Computed values

YPdGa2 [Cmcm]; DFT (LDA); DOS near EF (about ±0.4 eV) 0.434 states/eV per atom
SrSnF6 [Fm-3m], indium-on-tin substitution, 1 out of 4; DFT (r2SCAN); a-axis length 8.779 Å; mean distance between the dopant and its 6 nearest neighbours 2.033 Å; change in cell volume per atom 0.791 %
BaAg2SiS2Te2 (100) surface [C2], 7.1 Å slab; HSE12s; calculated smallest direct gap 2.747 eV
Mg2CdS2Se [Cmc21]; hybrid DFT (HSE06); average volume per atom 25 Å³/atom
G-phase MnAl12; WC; DOS near EF (about ±0.4 eV) 0.302 states/eV per atom
BaHfAu2Ga2 (11-20) surface [P-6m2], 8.9 Å slab; HISS+SOC; calculated energy gap 0.0 eV
CrMn2Al [P4/mmm], neutral chromium vacancy, 32-atom simulation cell; DFT-PBEsol (remark: doubtful); DOS near EF (about ±0.4 eV) 0.884 states/eV per atom; degree of spin polarisation around EF -45.60 %; total spin magnetic moment of the cell 12.64 μB; largest atomic spin magnetic moment 1.593 μB
Al2PN (010) surface [Cm], 15.6 Å slab; HSE06@PBE; valence band maximum below the vacuum level 6.0 eV